1. MnP-type NiSi(010) / 12.3 N atoms nm⁻² / MnP-type NiSi(010), stacking from bottom to top, close-packed rows parallel: r²SCAN (remark: this method missed its lab check; an idealized interface; the parted faces rebuild; a lower structure may exist) separation energy per unit area at the weakest plane 1.94 J/m^2
2. low-density amorphous structure of InGaZnO₄ at 4.75 grams per cubic centimetre, Zn atom (bonded to 4 O at 1.90 to 2.03 Å), quenched, defect-free, sample ID 2: HSE06 on r2SCAN geometries (remark: such values missed their lab check; a learned potential made the glass) C_Q (e²qQ/h) of ⁶⁷Zn 20.3 MHz
3. gaseous TaCl2, name: tantalum dichloride: B2GP-PLYP-D3(BJ)//ωB97X-D3(BJ) (remark: not checked against measurements; a ground state's spin is unsure) vertical ionization potential 8.01 eV, IP_ad 7.70 eV, EA_v 1.55 eV, AEA 1.56 eV, vertical detachment energy of the anion 1.61 eV
4. WOS + S channel of gas-phase WOS₂ dissociation: r2SCAN-D4//ωB97X-D3(BJ) (remark: not checked against measurements; a ground state's spin is unsure) D_0 4.80 eV
5. gas-phase dissociation SiH3CH2SiH2Me⁺ → CH3SiH2CH2SiH2⁺ (rearranged) + H, parent molecule: 1,3-disilabutane: ωB97M-V//ωB97X-D3(BJ) (remark: not checked against measurements) 0 K dissociation energy 0.47 eV
6. fcc Ir [Fm-3m], N migration by the interstitial mechanism, path: the lowest for long-range travel: PBEsol migration energy barrier 2.12 eV
7. Ni(CH2CHCH2)Cp adsorbed on Ni-terminated δ-Ni2Si(100) (axes b < a < c): rev-vdW-DF2 (remark: this method missed its lab check) formation energy (against Ni(CH2CHCH2)Cp(g)) -3.25 eV, formation energy with Ni(s), CH₄(g) and H₂(g) as reference states 6.55 eV
8. the reaction Hacac* → acac* + H* on Si-terminated PtSi(011) (axes b < a < c), Hacac: acetylacetone (enol), acac: acetylacetonate: harmonic transition-state theory on rev-vdW-DF2 (remark: this method missed its lab check on barriers) log10 of the forward rate constant in s⁻¹ at 200 °C 4.5, log10 of the forward rate constant in s⁻¹ at 300 °C 6.2, log10 of the forward rate constant in s⁻¹ at 400 °C 7.4, log10 kb (s⁻¹ per site, unit coverages) at 300 °C -0.8, log10 of the reactive uptake coefficient per gas-surface collision at T = 300 °C 0.0
9. near-interfacial H_i defect in an a-Al₂O₃/a-InGa₃Zn₂O₈ stack, on the a-InGa₃Zn₂O₈ side, 0.1 Å from interface 2, bonds: 1 O at charge +1, 1 Ga and 1 In at charge -1: HISS (remark: one site in one model; one charge is only metastable; the glass itself may hold the carrier; includes a wider rearrangement of the stack; the same calculation in HSE06 missed its lab check) (+1/-1) charge transition level above the a-InGa₃Zn₂O₈ VBM 4.42 eV
10. yttrium nickel germanide YNiGe [Pnma], structure optimized with r2SCAN, axes chosen so that c > a > b: LAK Sharvin conductance per unit area through the (111) plane 0.519 ×10¹⁵ S/m²
11. gas-phase reaction MoO(OtBu)4 → MoO(OH)(OtBu)3 + Me2C=CH2: ωB97M-V//PBE0-D3(BJ) (remark: not checked against measurements) reaction enthalpy at 298 K 60.0 kJ mol⁻¹, Gibbs free energy of reaction at 298 K and 1 bar 1 kJ mol⁻¹, Gibbs free energy of reaction at 500 K and 1 bar -40 kJ mol⁻¹, Gibbs free energy of reaction at 700 K and 1 bar -81 kJ mol⁻¹
12. oxygen atom at a regular site near the amorphous SiO₂/amorphous InGaZnO₄ interface, 3.1 Å into the amorphous InGaZnO4 from interface 2, total charge +1, reaction: O-H → H on another O, sought towards the channel's middle: r²SCAN (remark: one path at one site in one model; the reactants have a lower arrangement; not checked against measurements) forward reaction barrier 0.09 eV, reaction energy 0.01 eV
13. dipolar dissociation (DD) channel e + Nb(O)H₂ → O⁻ + [NbH₂]⁺ + e (gas phase, rearranged cation): r2SCAN-D4//ωB97X-D3(BJ) (remark: not checked against measurements) 0 K thermochemical threshold energy 13.52 eV
14. Ga(NMe2)3 adsorbed on hydroxylated bixbyite In2O3(111), with 3.4 bridging OH per nm², molecularly adsorbed at 0.56 per nm²: r2SCAN+rVV10 (remark: not checked against measurements; counts from the monomer, though the vapour can be largely dimers; a bond of the surface opens) ΔE_ads (negative means binding) -3.00 eV
15. a-Si₃N₄ with 4.3 NH₂/nm² and 4.3 NH/nm², reaction [C2H2N3]* + Hf(NMe2)4 → NMe2* + [C2H2N3]Hf(NMe2)3 (Hf(NMe2)4 = tetrakis(dimethylamido)hafnium) at a full inhibitor layer of 1,2,4-triazole (bound by triazole + NH2* → C2H2N3* + NH3; 3.4 per nm²), less one molecule per cell,, 1.16 nm² supercell: r2SCAN+rVV10 (remark: one patch of a glass that a learned potential made; the slab has a lower form) transition-state Hf-N distance of the reacting pairs, shorter of the two 2.41 Å, transition-state Hf-N distance of the reacting pairs, longer of the two 2.55 Å, transition-state N-Si distance of the reacting pairs, shorter of the two 1.92 Å, transition-state N-Si distance of the reacting pairs, longer of the two 2.35 Å
16. bimolecular oxidative-addition reaction between Ru(CO)₃(g) and Si₂H₆(g) producing Ru(SiH₃)₂(CO)₃(g): ωB97X-D3(BJ) Hirshfeld charge of Ru in the first reactant 0.20 e, reacting Si–Si bond distance in reactant 2 2.33 Å, Mayer bond index of the reacting Si–Si bond of the second reactant 0.95, Hirshfeld charge q(Si) at the reaction centre of the second reactant 0.2 e